Within HSE06-D3(BJ)//r2SCAN+rVV10, the etch step (*N)2(*NH)SiF + HF(g) + H2O(g) → (*N)(*NH)SiF2 + *NH + H2O(g) (HF breaking the Si-N back bond (to *N), with H2O as the proton's relay) on beta-Si₃N₄ (0001) surface bearing 6.0 OH and 6.0 NH per nm² (periodic surface cell, 1.50 nm² in area) (remark: not checked against measurements; a better way to the gas may need less; the surface is metastable, as it has a lower form) is found to have a product desorption energy of 0.49 eV.

Within rev-vdW-DF2//r2SCAN+rVV10, the etch step (*O)SiF3 + CF4(g) → *OCF3 + SiF4(g) (CF4 breaking the last Si-O back bond; once the site has reacted with 2 HF) on OH-terminated amorphous SiO₂ (4.1 OH nm⁻²) (initial coordination shell of the reacting Si: 3 F at 1.56, 1.57 and 1.57 Å plus 1 O at 1.60 Å, scissile bond 1.60 Å, supercell area 1.45 nm²) (remark: not checked against measurements; a better way to the gas may need less; one patch of a glass that a learned potential made; one site of one small amorphous model; the surface is metastable, as it has a lower form) is found to have a desorption energy of the gas-phase product of 0.20 eV.

Within HSE06-D3(BJ)//r2SCAN+rVV10, the reaction H* + H* → H2(g) (recombinative desorption) at neighbouring atoms of two dimers in one row (Si-H and Si-H) on otherwise clean Si(001)-2×1, with one Ge atom in the nearest like top site that isn't bonded to the site (2.36 nm² cell) (remark: not checked against measurements; a bare dimer is flat rather than buckled in some state; includes a rearrangement after desorption) is found to have a desorption energy of the gaseous product of -0.24 eV.

Within r2SCAN+rVV10, the ligand transfer F* + Hhfac → hfac* + HF, which hands hfac to a top Hf atom (originally bonded to 5 F and 3 O) on fluorinated (1̄11)-oriented slab of monoclinic HfO₂ with 18.3 × 10¹⁴ fluorine atoms per cm² (periodic surface cell, 1.31 nm² in area) (remark: not checked against measurements; includes a rearrangement after desorption; the starting site has a lower form; the surface is metastable, as it has a lower form) is found to have a product desorption energy of 0.01 eV.

The reaction Si-H* + Ir(acac)3 → Si-Ir(acac)2* + Hacac (ligand exchange on a hydrogen-ended surface) on H-saturated Si(100)-(2×1) dimer surface, one H per dimer atom (slab model with a 1.18 nm² lateral cell) was studied in HSE06-D3(BJ)//r2SCAN+rVV10 with a ωB97M-V cluster correction (remark: not checked against measurements), where its desorption energy of the gaseous product equals 1.01 eV.

Within HSE06-D3(BJ)//r2SCAN+rVV10, the ligand transfer F* + SiHCl(CH3)2 → Cl* + SiHF(CH3)2, which hands Cl to a top Zr atom (originally bonded to 5 F and 3 O) on fluorinated (1̄11)-oriented slab of monoclinic ZrO₂ with 18.0 × 10¹⁴ fluorine atoms per cm² (periodic surface cell, 1.33 nm² in area) (remark: not checked against measurements; includes a rearrangement after desorption; the ligand ends on another atom; the starting site has a lower form; the surface is metastable, as it has a lower form) is found to have a product desorption energy of -0.35 eV.

The reaction H* + H* → H2(g) (recombinative desorption; both atoms leave one Ge atom) with both atoms from the first of two neighbouring top atoms that aren't dimerised (GeH-H and GeH-H) on hydrogen-passivated germanium (001) surface with 2×1 periodicity (slab model with a 2.56 nm² lateral cell) was studied in ωB97M-V//r2SCAN+rVV10 with a CCSD(T) cluster correction (remark: not checked against measurements; includes a rearrangement after desorption), where its desorption energy of the gaseous product equals -0.08 eV.

The etch step *AlCl + *OH + HCl(g) → *AlCl-Cl + H2O(g) (HCl turning OH into H2O) on chlorinated α-Al2O3(0001), with 5.1 terminal Cl and 5.1 bridging OH per nm² (periodic surface cell, 1.37 nm² in area) was studied in r2SCAN+rVV10 (remark: not checked against measurements; includes a rearrangement after desorption; the product is barely a minimum), where its product desorption energy equals -0.04 eV.

The etch step *RuO2 + *F → RuO2F(g) (the Ru is an adatom, and takes F from the terrace) on Ru(0001) whose terrace holds 4.0 F atoms per nm² (periodic surface cell, 1.01 nm² in area) was studied in rev-vdW-DF2//r2SCAN+rVV10 (remark: not checked against measurements; a structure isn't fully relaxed; the open-shell product is less sure), where its product desorption energy equals 3.81 eV.

The etch step *MoOF2 + *F → MoOF3(g) (the Mo is an adatom, and takes F from the terrace) on Mo(110) with 3.6 F per nm² on its terrace (1.12 nm² cell) was studied in rev-vdW-DF2//r2SCAN+rVV10 (remark: not checked against measurements; a structure isn't fully relaxed; the open-shell product is less sure), where its product desorption energy equals 3.98 eV.

The etch step *Ta + *OH + HF(g) → *Ta-F + H2O(g) (HF turning OH into H2O) on OH-terminated amorphous Ta₂O₅ (4.7 OH nm⁻²) (at a site with one Ta that starts bonded to O at 1.88, O at 1.93, O at 1.98, O at 2.01, O at 2.02 and O at 2.14 Å, 1.27 nm² cell) was studied in r2SCAN+rVV10 (remark: not checked against measurements; a better way to the gas may need less; one patch of a glass that a learned potential made; the surface is metastable, as it has a lower form), where its desorption energy of the gas-phase product equals 1.32 eV.

Within rev-vdW-DF2//r2SCAN+rVV10, the etch step *Zn + *SH + HBr(g) → *Zn-Br + H2S(g) (HBr turning SH into H2S) on zinc-blende ZnS(110), with one H2S for each top Zn, a third of them split into SH and H (periodic surface cell, 1.22 nm² in area) (remark: not checked against measurements; includes a rearrangement after desorption; the product is barely a minimum; the reference surface relaxed to a lower form) is found to have a product desorption energy of -0.43 eV.